According to PBEsol, the band of the twist of CH2 bonded to C and Si (mixed with the rock of CH3 bonded to C; the higher in wavenumber of 2 such; one mode per cell) at the reacting site after the step O-H* + Si(nPr)Cl3 → O-Si(nPr)Cl2* + HCl on hydroxylated monoclinic HfO2(-111), with 2.3 terminal OH and 2.3 bridging OH per nm² (1.3 nm² cell) (remark: such values missed their lab check in r2SCAN+rVV10; the product may have lower forms) has a harmonic wavenumber of 1184 cm⁻¹.
According to rev-vdW-DF2, the band of the Si-O stretch of O bonded to Hf and Si (mixed with the Si-O stretch of OH bonded to Si; one mode per cell) at the reacting site after the step O-Hf(OMe)3* → O-HfH(OMe)2* + H2C=O (earlier: Hf(OMe)4 monomer binds at O-H and loses OMe as MeOH) on (101) surface of α-cristobalite SiO2 with 4.9 Q³ silanols/nm² (1.6 nm² cell) (remark: such values missed their lab check in r2SCAN+rVV10; the product may have lower forms) has a harmonic wavenumber of 979 cm⁻¹.
According to r²SCAN+rVV10, a gain peak (mostly the rock of CH3 bonded to N) in the infrared difference spectrum (after less before, reacting groups only, field normal to the surface, 20 cm-1 line width) of the step Ta(NMe2)5 → Ta(NMe2)4* + NMe2* on clean Ru(0001) (1.0 nm² cell) (remark: such values missed their lab check in r2SCAN+rVV10; the product may have lower forms) has a harmonic wavenumber of 1256 cm⁻¹.
According to PBEsol, the band of the N-H stretch of hydrogen-bonded NH2 bonded to Si (one mode per cell) at the reacting site before the step N-HfCl(NH2)2* + NH3 → N-Hf(NH2)3* + HCl (earlier: HfCl4 binds at N-H and loses Cl as HCl, then NH3 replaces the grafted group's Cl with NH2, releasing HCl (twice)) on (0001) surface of β-Si3N4 bearing 6.0 NH2 and 6.0 NH per square nanometer (1.5 nm² cell) (remark: such values missed their lab check in r2SCAN+rVV10) has a harmonic wavenumber of 3034 cm⁻¹.
At the PBEsol level, the band of the symmetric Ga-C stretch of CH3 bonded to Ga (one mode per cell) at the reacting site before the step O-GaMe2* + H2O → O-GaMe(OH)* + CH4 (earlier: GaMe3 binds at O-H and loses Me as CH4) on amorphous InGaZnO4 with a surface OH density of 6.9 nm⁻² (1.2 nm² cell) (remark: such values missed their lab check in r2SCAN+rVV10; one small patch, and a learned potential made the glass; noisy force constants) shows a harmonic wavenumber of 527 cm⁻¹.
At the r²SCAN+rVV10 level, the band of the Si-O stretch of O bonded to Hf and Si (mixed with the Si-O stretch of OH bonded to Si; one mode per cell) at the reacting site after the step O-H* + HfCl4 → O-HfCl3* + HCl on 4H-SiC(0001), with one OH on each top Si atom (1.0 nm² cell) (remark: an idealized termination; the product may have lower forms) shows a harmonic wavenumber of 989 cm⁻¹ and a harmonic wavenumber with deuterium substituted for hydrogen of 992 cm⁻¹.
At the PBEsol at r²SCAN's lattice level, a P–As defect pair (P(N)–As(N)) in wurtzite GaN in P63mc (charge 0, C1 symmetry, local vibrational mode: the 3rd highest of 3, mainly a stretch of Ga-P, in a phonon gap) (remark: its lab check passed, but had no case like this) shows a harmonic wavenumber of 460 cm⁻¹.